DFT results

According to r²SCAN, the (001) surface of BiCuO3 (Pnma) (ending in half a plane of Bi2Cu2 over O, 2 O, 2 O, O, Bi2Cu2 and O) has a Bi surface-atom displacement along the outward normal, referenced to the slab center of 0.04 Å and a Cu surface-atom displacement along the outward normal, referenced to the slab center of -0.52 Å. At the r2SCAN with HSE06 band edges level, interstitial Sn in Ga4SnO7 (Pmn21) (remark: further charges may be stable) shows a (+2/0) defect level above the top of the valence band of 2.75 eV and a (+2/0) defect level below the bottom of the conduction band of 1.15 eV. According to r2SCAN with HSE06 band edges, an Al dopant on a Mg site in huntite CaMg3(CO3)4 has a (+1/0) defect level above the top of the valence band of 5.59 eV, a (+1/0) defect level below the bottom of the conduction band of 1.45 eV, a (0/−1) defect level above the top of the valence band of 5.96 eV, a (0/−1) defect level below the bottom of the conduction band of 1.08 eV, a (−1/−2) defect level above the top of the valence band of 6.06 eV and a (−1/−2) defect level below the bottom of the conduction band of 0.97 eV. According to r²SCAN, a tetragonal intermetallic PrIrIn5(100) slab (P4/mmm, No. 123) (outermost layer half a layer of In, subsurface PrIrIn2) has a work function φ of 4.11 eV. At the HSE level, a N dopant on a S site in chalcopyrite AgAlS2 (remark: further charges may be stable) shows a (0/−1) defect level above the top of the valence band of 0.71 eV and a (0/−1) defect level below the bottom of the conduction band of 2.44 eV. At the r2SCAN with HSE06 band edges level, a Li dopant on a Zn site in tetragonal copper zinc tin selenide (Cu2ZnSnSe4) (I-42m, No. 121) shows a (0/−1) defect level above the top of the valence band of 0.05 eV and a (0/−1) defect level below the bottom of the conduction band of 0.56 eV. According to r²SCAN, a dilute O dopant on a C site in alpha-Ta2C has an enthalpy of solution at saturation of 1.03 eV and a solute relaxation volume of -1.7 Å³ per solute atom. According to HSE, an Ir dopant on a Ti site in rutile TiO2 has a (0/−1) defect level above the top of the valence band of 1.83 eV and a (0/−1) defect level below the bottom of the conduction band of 1.57 eV. According to r²SCAN, the (110) surface of HfCr2 (Fd-3m) (ending in half a plane of Cr over HfCr) has an isotropic part of the surface stress tensor (positive for tension) of -0.1 N/m. According to r2SCAN with HSE06 band edges, As on Al's site in Ca3Al2As4 (C2/c) (remark: further charges may be stable) has a number of unpaired electrons in the +2 charge state of 0.00, a number of unpaired electrons in the +1 charge state of 1, a number of unpaired electrons in the 0 charge state of 0.00 and a number of unpaired electrons in the -2 charge state of 0.00. According to r²SCAN, an orthorhombic SrGe2(101) slab (outermost layer SrGe2, subsurface Ge) has a surface energy per unit area of 0.64 J/m^2. At the r²SCAN level, the (111) surface of B2 TiCo (Pm-3m) (ending in Ti over Co) shows a work function φ of 2.95 eV.